With r²SCAN, we obtain for the (101) facet of Ag15Cd8ZnAlGe7Se32 in #1 a surface energy of 0.33 J/m2.
With HSE, we obtain for cadmium diarsenide (CdAs2) in #98 a magnetization M of 0.00 Bohr magnetons per atom.